{"formula": "SmCo2Ge2", "sg": "I4/mmm", "xc": "DFT (PBEsol)", "magnetization M [Bohr magnetons per atom]": 1.16}
{"formula": "Ni₄Au₃", "sg": "I4/mmm, tetragonal", "case": "(100) face, 5.5 Å thick", "xc": "vdW-DF2", "magnetization M [Bohr magnetons per atom]": 0.37}
{"formula": "CuAsF5", "sg": "C2/c", "case": "sheet, 2 layers", "xc": "HSEsol", "remark": "not the ground state", "magnetization M [Bohr magnetons per atom]": 0.14}
{"formula": "Mn₂Fe₃Al₄", "sg": "P3̄m1, trigonal", "case": "(101̄0) face, 7.1 Å thick", "xc": "HISS", "magnetization M [Bohr magnetons per atom]": 1.71}
{"formula": "Rh7Ni2", "sg": "P-31m", "case": "(10-10) surface, 7.9 Å film", "xc": "vdW-DF-C09", "magnetization M [Bohr magnetons per atom]": 0.18}
{"formula": "FeIn₂Se₄ (iron indium selenide)", "sg": "I4̄2m, tetragonal", "case": "(101) face, 15.4 Å thick", "xc": "r2SCAN+rVV10", "magnetization M [Bohr magnetons per atom]": 0.57}
{"formula": "FeAu₃Al₂", "sg": "P4/mmm, tetragonal", "xc": "DFT (r2SCAN)", "magnetization M [Bohr magnetons per atom]": 0.51}
{"formula": "URu2Si2", "sg": "I4/mmm", "case": "(100) surface, 8.2 Å film", "xc": "DFT (PBEsol)", "remark": "not the ground state", "magnetization M [Bohr magnetons per atom]": 0.37}
{"formula": "Co₄Pt₅Ni", "sg": "P4/mmm, tetragonal", "xc": "hybrid DFT (HSE06)", "remark": "doubtful: the cells may be in different spin or electronic states, so their differences needn't come from the stated change", "magnetization M [Bohr magnetons per atom]": 1.17}
{"formula": "Co₅PtAl₂", "sg": "Amm2, orthorhombic", "xc": "DFT (r2SCAN)", "magnetization M [Bohr magnetons per atom]": 0.96}
{"formula": "CoAl₅", "sg": "P3̄m1, trigonal", "xc": "hybrid DFT (HSE06)", "magnetization M [Bohr magnetons per atom]": 0.19}
{"formula": "Pd₂NiF₈", "sg": "C2/m, monoclinic", "case": "(100) face, 4.5 Å thick", "xc": "LDA+SOC", "remark": "not the ground state; doubtful", "magnetization M [Bohr magnetons per atom]": 0.08}
{"formula": "CdI2-type vanadium(II) bromide", "xc": "MS0", "remark": "not the ground state", "magnetization M [Bohr magnetons per atom]": 1.00}
{"formula": "KCoCl3", "case": "(10-10) film, about 12 Å thick (on the ordered crystal's own axes), with Cs for the outermost K", "xc": "SOGGA", "magnetization M [Bohr magnetons per atom]": 0.60}
{"formula": "Pt2Pd2Sn", "case": "(100) film, about 9 Å thick ({100} on the underlying tetragonal axes), with Ni for the outermost Pd", "xc": "DFT (r2SCAN)", "magnetization M [Bohr magnetons per atom]": 0.18}
{"formula": "BiMnSe₃", "sg": "P2₁/m, monoclinic", "xc": "DFT (PBEsol)", "magnetization M [Bohr magnetons per atom]": 0.59}
{"formula": "MgMnGe", "sg": "P4/nmm, tetragonal", "xc": "r2SCAN+rVV10", "magnetization M [Bohr magnetons per atom]": 0.86}
{"formula": "BaIrSbO6", "sg": "P312", "case": "(11-20) surface, 8.0 Å film", "xc": "hybrid DFT (HSE06)", "magnetization M [Bohr magnetons per atom]": 0.07}
{"formula": "WFe₂Ni", "sg": "I4̄m2, tetragonal", "case": "(100) face, 3.6 Å thick", "xc": "SOGGA", "magnetization M [Bohr magnetons per atom]": 1.29}
{"formula": "PuBr3-type neodymium bromide", "case": "nanosheet, 1 monolayer", "xc": "HSE03", "magnetization M [Bohr magnetons per atom]": 0.75}
{"formula": "Na₃LiNpO₅", "sg": "Cm, monoclinic", "xc": "PBEsol+SOC", "magnetization M [Bohr magnetons per atom]": 0.08}
{"formula": "MnO₂ (manganese dioxide)", "case": "(001) thin film, thickness ~10 Å, S replacing the outermost O atoms", "xc": "HSEsol", "magnetization M [Bohr magnetons per atom]": 1.00}
{"formula": "Fe3RhPd2", "sg": "Cmmm", "case": "(100) surface, 3.8 Å film", "xc": "DFT (PBEsol)", "magnetization M [Bohr magnetons per atom]": 1.86}
{"formula": "Mn2As", "sg": "F-43m", "case": "(110) surface, 5.8 Å film", "xc": "DFT (LDA)", "remark": "doubtful", "magnetization M [Bohr magnetons per atom]": 0.26}
{"formula": "LaMoO₄", "sg": "C2/c, monoclinic", "case": "(010) face, 5.7 Å thick", "xc": "hybrid DFT (HSE06)", "magnetization M [Bohr magnetons per atom]": 0.17}
{"formula": "Co₃NiSiGe", "sg": "Pmn2₁, orthorhombic", "case": "(100) face, 3.7 Å thick", "xc": "DFT (r2SCAN)", "magnetization M [Bohr magnetons per atom]": 0.87}
{"formula": "BaAg₂VSeS₃", "sg": "P1, triclinic", "xc": "DFT (r2SCAN)", "magnetization M [Bohr magnetons per atom]": 0.13}
{"formula": "double perovskite Ca₂NiWO₆", "case": "(010) face, 11.0 Å thick", "xc": "HSEsol", "magnetization M [Bohr magnetons per atom]": 0.20}
{"formula": "Pt₇Ni₂", "case": "(112̄0) thin film, roughly 7 Å in thickness, a {211} face of the cubic parent, outermost platinum substituted with gold", "xc": "hybrid DFT (HSE06)", "magnetization M [Bohr magnetons per atom]": 0.45}
{"formula": "Fe₂MnGeN", "sg": "I4/mcm, tetragonal", "case": "(100) face, 7.7 Å thick", "xc": "hybrid DFT (HSE06)", "remark": "not the ground state", "magnetization M [Bohr magnetons per atom]": 1.71}
{"formula": "Ru₂CoCuAl₄", "case": "(110) thin film, thickness t ≈ 8 Å", "xc": "DFT (r2SCAN)", "magnetization M [Bohr magnetons per atom]": 0.09}
{"formula": "TaCo₄Ga₃", "sg": "I4/mmm, tetragonal", "case": "(100) face, 8.2 Å thick", "xc": "HISS", "magnetization M [Bohr magnetons per atom]": 0.64}